Calculated properties

With r2SCAN, we obtain for the (001) facet of monoclinic B36 N36 Zn7 [Cm] a surface energy of 0.06 J/m².

With r2SCAN, we obtain for the (0001) facet of rhombohedral Zr19Te20 (zirconium telluride) [R3m] a surface energy of 0.08 J/m².

With r2SCAN+rVV10, we obtain for the (10-1) facet of monoclinic I1 In1 Pb1 Te1 [C2/m] a surface energy of 0.29 J/m².

With r2SCAN, we obtain for the (011) surface of Cs6Pb5InBr18 [P-1] a surface energy of 0.15 J/m².

With r2SCAN, we obtain for the (10-16) surface of SrCaLaCu2ZnSi3 [P63mc] a surface energy of 1.04 J/m².

With r2SCAN+rVV10, we obtain for the (110) surface of Ra2InSb2F [P42/mcm] a surface energy of 0.58 J/m².

Calculations on the (10-13) facet of hexagonal Lu2ReRu3 intermetallic [P63/mmc] with r2SCAN yield a surface energy of 2.28 J/m².

Calculations on the (0001) facet of trigonal Nd2O3 (neodymium oxide) [P-3m1] with r2SCAN yield a surface energy of 0.95 J/m².